Simulation summary

Task: estimate the r2SCAN result for Ba3 Nb2 O7 in I4/mmm (remark: without scattering by electrons; metallic, and in good metals electrons carry most of the heat; the lattice part leaves out scattering by electrons, so may be too high).
Answer: κ_el at room temperature from the Wiedemann–Franz relation 36.00 W/m·K, κ_lat along the a axis at room temperature from the phonon Boltzmann equation in r2SCAN 7.10 W/m·K, phonon thermal conductivity along b at room temperature from r²SCAN Boltzmann transport calculations 7.10 W/m·K, lattice thermal conductivity κ_L in the c direction at room temperature from the phonon BTE with the r2SCAN functional 3.51 W/m·K, lattice contribution to the thermal conductivity at room temperature (directional average, single isotope per element, r2SCAN + BTE) 5.92 W/m·K and phonon thermal conductivity κ_ph in the direction where it is highest, from the Boltzmann equation with r2SCAN at room temperature 7.10 W/m·K

Q: What does HSE06 give for In1 N2 Y3 in P6₃/mmc (remark: without scattering by electrons; metallic, and in good metals electrons carry most of the heat; the lattice part leaves out scattering by electrons, so may be too high)?
A: The carrier thermal conductivity LσT at room temperature calculated with PBEsol is 27.00 W/m·K, the a-axis lattice thermal conductivity at room temperature (BTE, HSE06) is 7.63 W/m·K, the lattice thermal conductivity along the b axis at room temperature from the Boltzmann transport equation with HSE06 is 7.63 W/m·K, the HSE06 κ_ph(300 K) along the crystallographic c axis from the Peierls–Boltzmann equation is 3.89 W/m·K, the average lattice thermal conductivity without isotope scattering at room temperature from the Boltzmann transport equation using HSE06 is 6.39 W/m·K and the highest principal lattice thermal conductivity at room temperature from the Peierls–Boltzmann equation with the HSE06 hybrid functional is 7.63 W/m·K.

Task: estimate the HSE06 result for Sc2 Si1 Te1 in R3̄m (remark: without scattering by electrons; metallic, and in good metals electrons carry most of the heat; the lattice part leaves out scattering by electrons, so may be too high).
Answer: electronic thermal conductivity at room temperature from the Wiedemann–Franz law (r2SCAN) 34.00 W/m·K, a-axis lattice thermal conductivity at room temperature (BTE, HSE06) 8.41 W/m·K, lattice thermal conductivity along the b axis at room temperature from the Boltzmann transport equation with HSE06 8.41 W/m·K, HSE06 κ_ph(300 K) along the crystallographic c axis from the Peierls–Boltzmann equation 8.31 W/m·K, average lattice thermal conductivity without isotope scattering at room temperature from the Boltzmann transport equation using HSE06 8.74 W/m·K and highest principal lattice thermal conductivity at room temperature from the Peierls–Boltzmann equation with the HSE06 hybrid functional 8.41 W/m·K

Task: estimate the r2SCAN result for Hf1 P2 Sr1 in R3̄m (remark: without scattering by electrons; metallic, and in good metals electrons carry most of the heat; the lattice part leaves out scattering by electrons, so may be too high).
Answer: carrier thermal conductivity LσT at room temperature calculated with PBEsol 23.00 W/m·K, κ_lat along the a axis at room temperature from the phonon Boltzmann equation in r2SCAN 8.45 W/m·K, phonon thermal conductivity along b at room temperature from r²SCAN Boltzmann transport calculations 8.45 W/m·K, lattice thermal conductivity κ_L in the c direction at room temperature from the phonon BTE with the r2SCAN functional 6.01 W/m·K, lattice contribution to the thermal conductivity at room temperature (directional average, single isotope per element, r2SCAN + BTE) 7.76 W/m·K and phonon thermal conductivity κ_ph in the direction where it is highest, from the Boltzmann equation with r2SCAN at room temperature 8.45 W/m·K